Calculated properties

DD-PBE0 on HSE06 geometries gives a tungsten dopant on a silicon site in 3C-carborundum (space group F$\bar{4}$3m) (3C polytype, charge +1, spin 1/2, about D2d symmetry, nucleus: C with 3 Si at 1.89 to 1.91 Å and 1 W at 1.99 Å, 1.99 Å from the atom with the most spin, mean of 4 alike) an isotropic HFCC for ¹³C of -13.8 MHz, a ¹³C anisotropic hyperfine parameter b (A∥ = a + 2b) of 1.52 MHz and a spin density integrated over the atom's Voronoi cell of 0.026 electrons. DFT-r2SCAN gives a C dangling bond (backed by three Si, a C adatom over a second-layer C) with added SH near the interface of SiO2 on the polar faces of 4H-SiC (0.4 Å into the amorphous SiO2 from interface 1, the Si face, (0001), of 4H-SiC against SiO2) (remark: one site in one model; a lower structure may be missing; the passivant also bonds to other atoms; the defect moves or rebonds away from this site; a nearby site is lower; a lower state of another sort isn't counted; its depth differs with its charge; the same calculation in HSE06 missed its lab check) an E(+1/0) − E$_V$ in terms of the 4H-SiC valence band edge of 1.76 eV. PBE0-D3(BJ)/SMD//B3LYP-D4 predicts that the aqueous cleavage of the Si-C bond of Si(OH)-CH2 at a corner of the cage Si4(CH2)6, whose other corners bear H (a cluster model of SiC) by water (3 further explicit waters, in pure water, dissociative path) (remark: this method missed its lab check) has a Gibbs free energy of activation ΔG‡ at 25 °C for the greatest climb from the reactants or any previously reached minimum of 194.8 kJ/mol and a lg(k/s⁻¹) per bond from Eyring theory in pure H2O at 25 °C of -21.3. HSE06 on r2SCAN+rVV10 geometries predicts that a bilayer of MoSiGeN4 (N-Si-N-Mo-N-Ge-N from the bottom) on MoSi2N4 in AbBcBbA BaAcAaB stacking (sites lettered from the bottom, anions in capitals, strained to a common lattice) (remark: not checked against measurements) has a calculated band gap of 2.08 eV. LAK on r2SCAN geometries gives GaAlAs2 (P-4m2) with C on 12.5% of the Al sites (1.4×10²¹ cm⁻³) (ordered alloy, periodic array of neutral dopants, at the undoped r2SCAN lattice, no spin-orbit coupling) (remark: not checked against measurements) a CB velocity ratio (doped/undoped, corrected for zone folding, at the E$_F$ expected for 1 e⁻ per dopant) of 0.86, an unfolded CB spectral weight at E$_F$ assuming 1 e⁻ per dopant of 63 %, a C character of the conduction band at the Fermi level corresponding to one electron per dopant of 9.4 % and a projected weight of the undoped conduction band on the atom to be replaced, at the level one electron per dopant would reach of 1.4 %. rev-vdW-DF2 predicts that the band of the bend of SiH bonded to three Si (2 modes per cell) at the reacting site before the step Cl* + H* → HCl(g) (at neighbouring atoms of two dimers in one row (Si-Cl and Si-H)) on otherwise clean Si0.75Ge0.25(001)-2×1 (2.4 nm² cell) has an intensity-weighted band center in the harmonic approximation of 586 cm-1. ωB97M-V/SMD//B3LYP-D4 predicts that the wet-etch reaction in which aqueous HF$_2$⁻ breaks the Ge-Ge bond of germanium modeled as a Ge(GeH$_3$)(OH)$_2$-GeH$_3$ cluster (1 further explicit water, etchant at 1 mol/L, associative path) (remark: this method missed its lab check; the change with temperature is unreliable; with so few waters the barrier may be far off; ωB97M-V's barriers for Ge and SiGe are far above those from measured etch rates) has a Gibbs free energy of activation ΔG‡ at 80 °C for the greatest climb from the reactants or any previously reached minimum of 121.7 kJ/mol and a per-bond log10 TST rate (rate in s⁻¹) for 1 M etchant at T = 80 °C of -5.1. r2SCAN+rVV10 on rev-vdW-DF2 geometries gives an ordered monolayer of the carboxylic acid C19H38O2 (R-COOH → RCOO* + ½ H2, R = octadecyl) on clean aluminum (111) surface (4.84 molecules per nm², 1 per cell) (remark: this kind of calculation missed its lab check; such changes were mostly too negative; a thicker slab binds a little more weakly) a work function difference (coated minus uncoated) of -2.07 eV. DFT-HSE06 predicts that the arsenic interstitial in orthorhombic diantimony triselenide (remark: a lower state may be missing; a further charge may be stable; this method missed its lab check) has a highest stable charge q of 3 e. RPBE on r2SCAN geometries predicts that one impact of a neutral 50 eV Ar atom on pristine W(110) (incident at 75° from the normal, on a line that passes 1.79 Å from W at the top and 1.24 Å from W at the top, slab at 0 K, at the moment of the greatest force on the projectile) (remark: not checked against measurements; one trajectory, not a mean) has a potential energy change ΔE$_{pot}$ from the resting slab and far-off projectile of 3.63 eV. HSE06 on r2SCAN geometries gives a Zn atom (neighbours O at 1.97, 2.02, 2.03 and 2.03 Å; nearest metal Zn at 2.69 Å; 2.05 Å from the defect) at an O vacancy holding one H (charge 0; as H on metal; the missing O was bonded to 4 Zn; nearest metals Zn at 1.9 Å, Zn at 2.1 Å, Zn at 2.1 Å, Zn at 2.7 Å and Zn at 3.3 Å) in non-crystalline In-Zn oxide of metal composition In:Zn = 1:3 (remark: not checked against measurements; a learned potential made the glass; the structure isn't a minimum in HSE06; it may ionize in a larger cell; the isotropic part lacks core polarization; this form is never the stable one in HSE06) a contact hyperfine coupling to the Zn-67 nucleus of 17.3 MHz, a smallest-magnitude principal component of the zinc-67 hyperfine interaction of 16.8 MHz, a zinc-67 principal hyperfine parameter A of intermediate magnitude of 16.9 MHz and a largest-magnitude ⁶⁷Zn A-tensor principal component of 18.3 MHz. DFT-HSE06 predicts that interstitial N near the a-HfO$_2$/a-InGaZn$_4$O$_7$ interface (0.6 Å into the amorphous HfO2 from interface 2, bonded to 3 O at charge +5, bonded to 1 Hf + 1 In + 1 O + 1 Zn at charge -1) (remark: one site in one model; its depth differs with its charge) has a net spin polarization N↑ − N↓ in charge state +3 of 0.00 μB, a shortest bond distance from the N atom, to a neighbouring O, charge state +3 of 1.357 Å and an IAO charge of the N atom, charge state +3 of 0.30 e. G0W0@ωB97X-D3(BJ)//ωB97X-D3(BJ) predicts that gaseous GeCl2(OiPr) (name: dichloro(isopropoxo)germanium) (remark: not checked against measurements) has an ionization energy of occupied level 19, counted from the highest, degenerate levels grouped of 15.8 eV, an ionization energy of occupied level 20, counted from the highest, degenerate levels grouped of 16.2 eV, an ionization energy of occupied level 21, counted from the highest, degenerate levels grouped of 18.0 eV, an ionization energy of occupied level 22, counted from the highest, degenerate levels grouped of 19.9 eV, an ionization energy of occupied level 23, counted from the highest, degenerate levels grouped of 22.9 eV and an ionization energy of occupied level 24, counted from the highest, degenerate levels grouped of 24.9 eV. r2SCAN on r2SCAN+rVV10 geometries gives a surface Hf atom (bonded to 5 O, and to 3 F of the adsorbate; 1.1 Å below the adsorbate-free surface's top heavy atom) beside intact adsorbed WF6 on clean monoclinic HfO$_2$(001) slab (coverage 0.95 per nm²) (remark: the surface is metastable, as it has a lower form; at best metastable, as a reacted form is lower; a bond of the surface opens) a Bader charge on Hf in the ground state of 2.67 e and a Bader charge of Hf with the core hole (hole charge included) of 2.83 e. optB88-vdW//rev-vdW-DF2 predicts that BH$_2$/Ir(111) with 1.9 acac nm⁻² preadsorbed (1.61 nm² cell, acac: acetylacetonate) (remark: the same calculation in rev-vdW-DF2 missed its lab check on clean surfaces; the clean surface's cell may differ in width) has a change in E$_{ads}$ with respect to the pristine surface (positive = less strongly bound) of 0.09 eV. ωB97M-V//ωB97X-D3(BJ) predicts that gaseous Zr(iPr)3 (name: triisopropylzirconium) (remark: not checked against measurements) has an adiabatic EA with rearrangement of the anion of 0.36 eV. PBEsol on HSE06 geometries predicts that F on O's site next to interstitial F in monoclinic ZrO2 (space group P21/c) (charge -1, spin 1/2, on the O site with 3 Zr at a mean 2.09 Å, about C1 symmetry, nucleus: Zr with 6 O at 2.13 to 2.30 Å and 2 F at 2.31 to 2.52 Å, with the most spin) (remark: not checked against measurements) has a ⁹¹Zr nuclear quadrupole coupling constant (NQCC) of 40.7 MHz. r2SCAN+rVV10 on rescaled r2SCAN geometries predicts that Cl trapped at a vacancy of Si in MoSi2 (space group I4/mmm) (Cl next to 5 Mo and 9 Si, including the vacancy's formation, Cl taken from Cl2 gas, removed Si referred to the pure element) (remark: not checked against measurements; vacancy energies converge slowly with the cell's size in this crystal) has a dissolution energy neglecting zero-point vibrations of 3.56 eV and a heat of solution with the ZPE correction calculated in r2SCAN of 3.58 eV. RPBE//rev-vdW-DF2 gives the reaction NH2* → NH* + H* on Rh(211) precovered with 9.4 NH per nm² (1.07 nm² cell) an E$_a$ from the adsorbed reactant of 1.76 eV, a reverse barrier height, E$_b$,rev, from products at infinite separation on the surface of 0.81 eV and a transition-state energy relative to that on the clean surface, both referenced to the gas phase of 1.36 eV. PBEsol at r2SCAN's lattice predicts that Si on Sb's site next to Te on Sb's site in zinc-blende GaSb (space group F-43m) (charge 0, Cs symmetry, local vibrational mode: the 3rd highest of 3) has a harmonic vibrational frequency (64-site supercell, single k-point) of 329 cm-1. ωB97M-V/SMD//B3LYP-D4 with no outer waters predicts that the aqueous conversion of [Zr(C8H4O4)(OH)2(H2O)3] (capped octahedral, singlet, ligand bound by 2 carboxyl O) to [Zr(C8H5O4)(OH)3(H2O)2] (octahedral, singlet, ligand bound by 1 carboxyl O, protonated at carboxyl O) (balanced by liquid water; ligand, in any protonation state: phthalate) (remark: not checked against measurements) has a standard free energy change ΔG° at 25 °C of 8.5 kJ/mol. rev-vdW-DF2 predicts that the band of the bend of OH bonded to Si (the higher in wavenumber of 2 such; one mode per cell) at the reacting site after the step O-H* + SiMe3(OEt) → O-SiMe2(OEt)* + CH4 on low-cristobalite SiO$_2$(101) (single-silanol coverage: 4.9 nm⁻²) (1.6 nm² cell) (remark: such values missed their lab check in r2SCAN+rVV10; the product may have lower forms) has a ν̃_harm of 1058 cm-1. r2SCAN-D4/SMD//B3LYP-D4 with 12 explicit outer waters predicts that the aqueous deprotonation C$_4$H$_5$O$_5$⁻ → C$_4$H$_4$O$_5$²⁻ + H⁺ (ligand, in any protonation state: L-malate) (remark: the method's mean absolute error on like measurements is 2.0 log units) has a −log₁₀ K$_a$ (T = 25 °C) of 2.7. r2SCAN molecular dynamics gives the recoil ejection of GaCl from the surface of amorphous InGaZnO$_4$ bearing OH, reconstructed and then loaded with 1.7 HCl per square nanometre (kick along the outward normal to the group GaCl as a whole, which has 3 Ga-O bonds to the surface and whose Ga lies 1.71 Å below the highest atom, 1.16 nm² cell at 0 K, one trajectory after a recoil of 9.045 eV, the departing fragment being the kicked atoms with any ligands that hung on them, less any that have broken away) (remark: may be off, as the trajectory didn't conserve energy well; a learned potential made the glass) a kinetic energy of the departing fragment along the surface normal at t = 13.3 fs of 7.81 eV, a kinetic energy of the departing fragment along the surface normal at t = 26.8 fs of 5.72 eV, a kinetic energy of the departing fragment along the surface normal at t = 44.8 fs of 3.29 eV, a kinetic energy of the departing fragment along the surface normal at t = 68.8 fs of 1.82 eV, a kinetic energy of the departing fragment along the surface normal at t = 100.3 fs of 1.00 eV and a kinetic energy of the departing fragment along the surface normal at t = 139.3 fs of 0.83 eV.